DFT results

Crystal	experiment	Method	Elastic constant C12 [GPa]	Elastic constant C44 [GPa]	Largest spin moment on one atom [μB]	Poisson's ratio (Hill average)	Longitudinal speed of sound in a polycrystal [km/s]	Transverse speed of sound in a polycrystal [km/s]
γ-Ni	C12 = 147.3 GPa (fcc), C44 = 118.5 GPa (single crystal, 298 K, demagnetised), ordered moment = 0.6 μB (fcc, for Ni, 0 K, neutron diffraction), Poisson's ratio = 0.3 (annealed), longitudinal speed of sound = 5810 m/s, or 5.81 km/s (fcc, 293 K), transverse speed of sound = 3080 m/s (fcc)	WC	183.3	146.5	0.703	0.297	6.306	3.389